Formula & Symmetry & Case & Method & Remark & Result \\
\hline
gaseous PH2(OH) & - & name: hydroxyphosphine & ωB97M-V without VV10//ωB97X-D3(BJ) & not checked against measurements & electronic contribution to the mean static polarizability 4.96 Å3 \\
LiCu$_{2}$Si & Fm$\bar{3}$m & r2SCAN lattice parameters and atomic positions & LAK + Boltzmann transport with a constant mean free path & not checked against measurements & transverse orbital magnetoresistance ratio averaged over three axes for field times mean free path of 100 T nm 0.58 %; transverse orbital magnetoresistance ratio averaged over three axes for field times mean free path of 1000 T nm 17 %; longitudinal orbital MR ratio [ρ(B) − ρ(0)]/ρ(0) at Bℓ = 100 T nm, three-axis mean 0.29 %; longitudinal orbital MR ratio [ρ(B) − ρ(0)]/ρ(0) at Bℓ = 1000 T nm, three-axis mean 12 % \\
gas-phase reaction cyclo[C(CH(CH3)2)CH2CH2CH(CH3)CH2CH] → cyclo[C(CHCH3)CH2CH2CH(CH3)CH2CH] + CH3 & - & - & ωB97M(2)//PBE0-D3(BJ) & - & molar enthalpy of reaction at 298 K 320.0 kJ mol⁻¹ \\
aqueous-phase hydrolysis of the Sc-N linkage by H$_{3}$O⁺ in the Sc(OH)$_{2}$(H$_{2}$O)-NHSc(OH)$_{2}$(H$_{2}$O) cluster representing ScN & - & extra explicit H2O: 3, etchant: 1 mol/L, reaction type: hydrolysis & ωB97M-V/SMD//B3LYP-D4 & this method missed its lab check; the change with temperature is unreliable; the metal has fewer neighbors than in many solids, so may react far more easily than its film; the metal may hold too few waters; ωB97M-V's barriers on metals are below measured ones; forms with a further bridge, which can be much lower, were left out & largest free energy barrier at 80 °C measured from the reactants or any preceding minimum 61.5 kJ mol⁻¹; log10 of the Eyring rate constant per bond (s⁻¹) at 80 °C and 1 M etchant 3.8; largest free energy barrier at 160 °C measured from the reactants or any preceding minimum 64.1 kJ mol⁻¹; log10 of the Eyring rate constant per bond (s⁻¹) at 160 °C and 1 M etchant 5.2 \\
GaN(10$\bar{1}$0) surface with one OH on every surface Ga atom and one H on every surface N atom & - & etch step *Ga + *OH + HF(g) + HF(g) → *Ga-F + HF(g) + H2O(g) (HF turning OH into H2O, with a second HF as the proton's relay), supercell cross-section 0.99 nm² & transition-state theory on rev-vdW-DF2//r2SCAN+rVV10 & not checked against measurements; a higher saddle may lie on the way; the products lie above the transition state; the saddle covers only a later part of the step & log₁₀[k(25 °C)/s⁻¹] for crossing the barrier from the path's starting point 9.3; log₁₀[k(250 °C)/s⁻¹] for crossing the barrier from the path's starting point 10.5; log₁₀[k(600 °C)/s⁻¹] for crossing the barrier from the path's starting point 11.1 \\
aniline adsorbed on amorphous SiO2 with 4.1 Si-CH3 per nm² & - & 0.69 intact molecules per nm² & ωB97M-V//r2SCAN+rVV10 & not checked against measurements; one small patch, and a learned potential made the glass & adsorption energy E$_{ads}$ (negative = exothermic) -0.92 eV \\
reaction HCl* → Cl* + H* on Si-terminated C54-TiSi2(111) precovered with 8.8 Si per nm² & - & cell cross-section 1.36 nm^2 & rev-vdW-DF2 & this method missed its lab check on clean surfaces' barriers & forward barrier E$_{a}$,fwd, referenced to the adsorbed reactant 0.35 eV; E$_{a}$,rev (from separately adsorbed products) 1.30 eV; transition-state energy relative to the gas-phase reactant 0.10 eV; E$_{TS}$(covered) − E$_{TS}$(clean), both relative to the gas phase 0.24 eV \\
Mg_4/c-TaN(100) (clean surface, distorted cubic substrate) & - & lowest-energy structure found, unreacted with the surface & GGA-PBEsol & the same calculation in r2SCAN+rVV10 missed its lab check; a larger cell may hold a lower, longer shape; a soft, vacancy-free slab, unlike the real crystal & energy gain per atom on clustering of isolated adatoms (positive if clustering is favorable) 0.40 eV; detachment energy of one atom to an isolated adatom 0.44 eV; excess energy per atom relative to the bulk metal 0.07 eV; average binding energy per atom of the supported cluster, free-atom reference (positive = bound) 1.64 eV; dissociation energy into adsorbed 2-atom and 2-atom clusters 0.51 eV \\
AlCl3 on alpha-Al2O3(1-102) bearing 4.1 singly coordinated OH and 4.1 bridging OH per nm² & - & molecular adsorption, coverage 0.82 nm⁻² & ωB97M-V//r2SCAN+rVV10 & not checked against measurements; partly dissociated, with a bond stretched by over 18%; a bond of the surface opens & E(adsorbate/surface) − E(surface) − ½E(Al$_{2}$Cl$_{6}$) -2.82 eV \\
CdTe & F$\bar{4}$3m & scandium replacing cadmium at the intrinsic stacking fault on the (111) plane, net charge +1 e & r²SCAN & - & net atomic charge of Sc from Bader analysis, site nearest the fault plane 1.70 e; nearest-neighbor distance of Sc on the site nearest the fault plane 2.812 Å; QTAIM charge of Sc at a site remote from the fault 1.70 e; shortest bond length of Sc in the bulk-like region away from the fault 2.81 Å \\
single niobium solute atom on a substitutional site 2.2 Å below the (111) surface of iridium & - & - & rev-vdW-DF2 & - & h_Nb above the clean-surface top atomic plane -2.10 Å; distance of Nb from the ideal lattice position 0.08 Å; shortest d(Nb–Ir) 2.66 Å; net Bader charge of Nb 1.55 e; largest atomic displacement in the host lattice 0.05 Å \\
gas-phase dissociative ionization e⁻ + Rh(allyl)3 → Rh(allyl)2 + allyl⁺ + 2 e⁻ & - & - & ωB97M-V//ωB97X-D3(BJ) & not checked against measurements & 0 K thermochemical threshold energy 10.04 eV \\
antipolar o-Hf$_{0.5}$Zr$_{0.5}$O$_{2}$ (Pbca) with 6.25% Al cation substitution compensated by 1.56% vacancies on the O sublattice & - & in-plane lattice fixed to the polar phase's (111) plane at +1% biaxial strain, most stable orientation of this phase, one Hf$_{15}$Zr$_{15}$Al$_{2}$O$_{63}$ special quasirandom structure & LDA & not checked against measurements & relative energy with respect to the ferroelectric Pca2_1 film -1.5 meV per formula unit \\
Ti5Si3 & P63/mcm & off-center O on Ti's site, the 4d Ti site & GGA-PBEsol & not checked against measurements & ΔE$_{f}$ relative to the most stable O site (Ti-rich limit set by E$_{f}$ = 0 for a native defect) 6.52 eV; ΔE$_{f}$ relative to the most stable O site (Si-rich limit set by E$_{f}$ = 0 for a native defect) 5.10 eV; formation energy above that of the most favorable O site, for chemical potentials at the middle of their allowed range 5.81 eV \\
gas-phase dissociation P(vinyl) → P + C2H3 & - & - & B2GP-PLYP-D3(BJ)//ωB97X-D3(BJ) & not checked against measurements & BDE(0 K) 3.55 eV \\
O-doped Σ5 (310)[001] symmetric tilt grain boundary of bcc Mo & - & 1 solute atom per 0.78 nm² & GGA-PBEsol & only its sign in r2SCAN was checked against measurements & solute-induced change in the work of separation per solute atom in the Rice-Wang model, lowest-energy site on either fracture surface (negative = embrittling) -2.08 eV \\